Calculated properties

amorphous Ga-Zn mixed oxide with a molar Ga-to-Zn ratio of 1:5, Ga atom (neighbours O at 1.82, 1.83, 1.85 and 1.94 Å; nearest metal Zn at 2.99 Å; 3.6 Å from the defect) at interstitial H (charge +1; as a hydroxyl; nearest metals Zn at 2.6 Å, Zn at 2.7 Å, Zn at 2.8 Å, Zn at 3.0 Å and Zn at 3.0 Å) by LAK ΔSCF on r2SCAN geometries (remark: not checked against measurements; a learned potential made the glass; includes a lasting rearrangement of the glass; without the cell's charged background, about 0.2 eV higher per unit of positive charge) → core-electron binding energy shift ΔCEBE of Ga 2p from the Ga mean in the defect-free film -0.19 eV
amorphous Ga$_{2}$O$_{3}$, Ga atom (neighbours O at 1.84, 1.90, 1.91 and 2.00 Å; nearest metal Ga at 2.88 Å; 2.26 Å from the defect) at an O vacancy (charge +2; the missing O was bonded to 3 Ga; nearest metals Ga at 2.3 Å, Ga at 2.4 Å, Ga at 2.7 Å, Ga at 3.0 Å and Ga at 3.3 Å) by r2SCAN ΔSCF (remark: not checked against measurements; a learned potential made the glass; without the cell's charged background, about 0.2 eV higher per unit of positive charge) → core-electron binding energy shift ΔCEBE of Ga 2p from the Ga mean in the defect-free film 1.11 eV
amorphous InGaZnO4 of low density (4.75 g/cm³), Ga atom (neighbours O at 1.81, 1.85 and 1.87 Å; H at 1.60 Å; nearest metal Zn at 2.84 Å; 1.6 Å from the defect) at an O vacancy holding one H (charge -1; as H on metal; the missing O was bonded to 2 In and 1 Ga; nearest metals Ga at 1.8 Å, In at 2.2 Å, Zn at 2.7 Å, Ga at 3.0 Å and In at 3.2 Å) by LAK ΔSCF on r2SCAN geometries (remark: not checked against measurements; a learned potential made the glass; it may ionize in a larger cell; metals trap two of the electrons, and in HSE06 such forms are almost never as stable as charge +1; without the cell's charged background, about 0.2 eV higher per unit of positive charge) → core-electron binding energy shift ΔCEBE of Ga 2p from the Ga mean in the defect-free film 0.03 eV
wurtzite GaN (space group P6$_{3}$mc), substitutional O impurity at the N site complexed with a substitutional Zn impurity at the Ga site (O$_{\mathrm{N}}$–Zn$_{\mathrm{Ga}}$), charge 0, atom: Ga with 3 N at 1.92 to 1.93 Å and 1 O at 1.96 Å, 2.0 Å from the defect by r2SCAN ΔSCF (remark: such values missed their lab check, which had only other elements) → Ga 2p core-level shift relative to the perfect crystal 0.45 eV, Ga 2p BE shift due to initial-state effects, relative to the perfect lattice 0.36 eV, final-state term of the Ga 2p CLS (referenced to the defect-free bulk) 0.09 eV
amorphous InGaZnO_x (In/Ga/Zn molar ratio 1/4/1), Ga atom (with a share of the trapped electrons; neighbours O at 1.89, 1.90 and 1.93 Å; nearest metal In at 2.61 Å; 1.55 Å from the defect) at an O vacancy (charge 0; the missing O was bonded to 1 In and 2 Ga; nearest metals In at 1.1 Å, Ga at 1.5 Å, Ga at 3.2 Å, Ga at 3.3 Å and Ga at 3.4 Å) by LAK ΔSCF on r2SCAN geometries (remark: not checked against measurements; a learned potential made the glass; includes a lasting rearrangement of the glass) → core-electron binding energy shift ΔCEBE of Ga 2p from the Ga mean in the defect-free film 0.11 eV
amorphous In-Ga oxide (In:Ga = 1:5), Ga atom (with a share of the trapped electrons; neighbours O at 1.86, 1.88 and 1.89 Å; nearest metal Ga at 2.56 Å; 1.65 Å from the defect) at an O vacancy (charge 0; the missing O was bonded to 4 Ga; nearest metals Ga at 1.3 Å, Ga at 1.6 Å, Ga at 2.3 Å, Ga at 2.3 Å and Ga at 3.4 Å) by r2SCAN ΔSCF (remark: not checked against measurements; a learned potential made the glass) → core-electron binding energy shift ΔCEBE of Ga 2p from the Ga mean in the defect-free film -0.50 eV
amorphous InGaZnO_x (In/Ga/Zn molar ratio 1/3/2), Ga atom (neighbours O at 1.85, 1.86 and 1.87 Å; H at 1.57 Å; nearest metal Ga at 3.03 Å; 1.57 Å from the defect) at interstitial H (charge -1; as H on metal; nearest metals Ga at 1.6 Å, Ga at 2.4 Å, Zn at 2.4 Å, Ga at 2.8 Å and Zn at 2.9 Å) by HSE06 ΔSCF on r2SCAN geometries (remark: not checked against measurements; a learned potential made the glass; usually not the lowest form at this charge; includes a lasting rearrangement of the glass; without the cell's charged background, about 0.2 eV higher per unit of positive charge) → core-electron binding energy shift ΔCEBE of Ga 2p from the Ga mean in the defect-free film 0.07 eV
alpha-quartz SiO$_{2}$, substitutional Ga impurity at the Si site complexed with a substitutional S impurity at the O site (Ga$_{\mathrm{Si}}$–S$_{\mathrm{O}}$), charge -1, atom: Ga with 3 O at 1.80 to 1.82 Å and 1 S at 2.20 Å, part of the defect by r2SCAN ΔSCF (remark: such values missed their lab check, which had only other elements) → Ga 2p BE shift referenced to the gallium-on-silicon defect with charge -1 0.01 eV, initial-state term of ΔE$_{B}$(Ga 2p) (reference: Ga on the Si site, defect charge -1) 0.37 eV, final-state component of the Ga 2p CLS (vs. Ga_Si with q = -1) -0.36 eV
zinc-blende GaAs, substitutional F impurity at the As site (F$_{\mathrm{As}}$), charge 0, atom: Ga with 1 F at 2.02 Å and 3 As at 2.41 to 2.49 Å, 2.0 Å from the defect by PBEsol ΔSCF on r2SCAN geometries (remark: such values missed their lab check, which had only other elements; one k-point can split like atoms by about 0.3 eV) → Ga 2p core-level shift relative to the perfect crystal 0.45 eV
amorphous In-Ga-Zn oxide (In:Ga:Zn = 1:1:4), Ga atom (with a share of the trapped electrons; neighbours O at 1.84, 1.86 and 1.90 Å; nearest metal Zn at 2.51 Å; 1.63 Å from the defect) at an O vacancy (charge 0; the missing O was bonded to 1 Ga and 2 Zn; nearest metals Zn at 1.5 Å, Ga at 1.6 Å, Zn at 1.8 Å, Zn at 3.4 Å and In at 3.6 Å) by HSE06 ΔSCF on r2SCAN geometries (remark: not checked against measurements; a learned potential made the glass) → core-electron binding energy shift ΔCEBE of Ga 2p from the Ga mean in the defect-free film -0.66 eV
amorphous In-Ga oxide (In:Ga = 1:1), Ga atom (neighbours O at 1.89, 1.89, 1.93 and 1.97 Å; H at 1.65 Å; nearest metal Ga at 3.00 Å; 1.65 Å from the defect) at interstitial H (charge -1; as H on metal; nearest metals Ga at 1.7 Å, Ga at 2.2 Å, In at 2.3 Å, In at 2.9 Å and Ga at 3.1 Å) by r2SCAN ΔSCF (remark: not checked against measurements; a learned potential made the glass; usually not the lowest form at this charge; includes a lasting rearrangement of the glass; without the cell's charged background, about 0.2 eV higher per unit of positive charge) → core-electron binding energy shift ΔCEBE of Ga 2p from the Ga mean in the defect-free film -0.63 eV
amorphous InGaZnO_x (In/Ga/Zn molar ratio 2/1/1), nearest metal to an H on metal at an O vacancy holding one H (charge +1) by r2SCAN ΔSCF (remark: not checked against measurements; a learned potential made the glass; without the cell's charged background, about 0.2 eV higher per unit of positive charge) → average Ga 2p chemical shift at 7 gallium sites from the mean gallium binding energy in the defect-free film 0.29 eV, minimum Ga 2p core-level binding-energy shift over 7 Ga sites (relative to the Ga mean in the defect-free film) -0.08 eV, Ga 2p BE shift vs. the defect-free film's Ga mean (highest of 7 sites occupied by Ga) 0.60 eV
amorphous InGaZnO_x (In/Ga/Zn molar ratio 4/2/3), Ga atom (neighbours O at 1.85, 1.85 and 1.89 Å; H at 1.60 Å; nearest metal Zn at 2.89 Å; 1.6 Å from the defect) at interstitial H (charge -1; as H on metal; nearest metals Ga at 1.6 Å, Zn at 2.0 Å, In at 2.7 Å, Zn at 3.0 Å and Zn at 3.3 Å) by HSE06 ΔSCF on r2SCAN geometries (remark: not checked against measurements; a learned potential made the glass; usually not the lowest form at this charge; without the cell's charged background, about 0.2 eV higher per unit of positive charge) → core-electron binding energy shift ΔCEBE of Ga 2p from the Ga mean in the defect-free film -0.27 eV